DFT results

Cd3O5Si in P4/nmm, #129 was studied in DFT (r2SCAN), where its energy offset between the first and second valence bands equals 0.00 eV. Within DFT (r2SCAN), Cs2O4W in C2/m, #12 is found to have an energy offset between the first and second valence bands of 0.00 eV. CaSe4SnSr2 in P2/m, #10 was studied in r2SCAN+rVV10, where its energy offset between the first and second valence bands equals 1.10 eV. Within r2SCAN+rVV10, C8H16N6S2 in C2/c, #15 is found to have an energy offset between the first and second valence bands of 0.00 eV. Within r2SCAN+rVV10, Cu2C4N2H4SI2 in P-1, #2 is found to have an energy offset between the first and second valence bands of 0.07 eV. CsHIKO in P2_1/m, #11 was studied in r2SCAN+rVV10, where its energy offset between the first and second valence bands equals 0.03 eV. Within r2SCAN+rVV10, C12H8BrClN2O4 in P-1 is found to have an energy offset between the first and second valence bands of 0.06 eV. AgI3Tl2 in R-3, #148 was studied in r2SCAN+rVV10, where its energy offset between the first and second valence bands equals 0.01 eV. CdF4Tl2 in I4/mmm, #139 was studied in DFT (r2SCAN), where its energy offset between the first and second valence bands equals 0.12 eV. Within r2SCAN+rVV10, KS4Ta in C2/c, #15 is found to have an energy offset between the first and second valence bands of 0.21 eV. Within DFT (r2SCAN), AgF6SnTl in P312, #149 is found to have an energy offset between the first and second valence bands of 0.00 eV. Within DFT (r2SCAN), Na2CaCdF6 in P21/c is found to have an energy offset between the first and second valence bands of 0.00 eV. C7H10ClN in Pca21 was studied in r2SCAN+rVV10, where its energy offset between the first and second valence bands equals 0.00 eV. Within DFT (r2SCAN), B4Cd3O12Pb3 in P6_3/m, #176 is found to have an energy offset between the first and second valence bands of 0.00 eV. YAlSe3 in Cm was studied in r2SCAN+rVV10, where its energy offset between the first and second valence bands equals 0.04 eV. CsHgSe3Y in Cmcm, #63 was studied in r2SCAN+rVV10, where its energy offset between the first and second valence bands equals 0.06 eV. Within r2SCAN+rVV10, CdHK2S4Sb in P-1, #2 is found to have an energy offset between the first and second valence bands of 0.02 eV. Within r2SCAN+rVV10, Fr3KO6Te2 in P-3m1, #164 is found to have an energy offset between the first and second valence bands of 0.00 eV. Within r2SCAN+rVV10, GeSe4Sr2 in P2_1/m, #11 is found to have an energy offset between the first and second valence bands of 0.24 eV. Bi2ClO4Sm in P4/mmm, #123 was studied in DFT (r2SCAN), where its energy offset between the first and second valence bands equals 0.42 eV. Cl6Li2RbSc in R-3, #148 was studied in r2SCAN+rVV10, where its energy offset between the first and second valence bands equals 0.00 eV. Within r2SCAN+rVV10, C18H14BrNO2S in P-1, #2 is found to have an energy offset between the first and second valence bands of 0.00 eV. RbPrHgTe3 in Cmcm was studied in r2SCAN+rVV10, where its energy offset between the first and second valence bands equals 0.09 eV. BKS3 in P2_1/c, #14 was studied in DFT (r2SCAN), where its energy offset between the first and second valence bands equals 0.12 eV. Within r2SCAN+rVV10, C12H13BF2O4 in P-1 is found to have an energy offset between the first and second valence bands of 0.00 eV. Within DFT (r2SCAN), Er3O2F5 in Pnma is found to have an energy offset between the first and second valence bands of 0.00 eV. Within DFT (r2SCAN), melilite-type Be2GeO7Y2 is found to have an energy offset between the first and second valence bands of 0.00 eV. Within DFT (r2SCAN), Ba5N6Ti2 in P-1, #2 is found to have an energy offset between the first and second valence bands of 0.00 eV. Within r2SCAN+rVV10, As3Ca3Ga in Cmce, #64 is found to have an energy offset between the first and second valence bands of 0.00 eV. Within DFT (r2SCAN), CeO5W in C2/c, #15 is found to have an energy offset between the first and second valence bands of 0.27 eV. PRbSn in P6_3mc, #186 was studied in r2SCAN+rVV10, where its energy offset between the first and second valence bands equals 0.85 eV. B2Br4Cl6N2P2 in Cmce, #64 was studied in r2SCAN+rVV10, where its energy offset between the first and second valence bands equals 0.00 eV.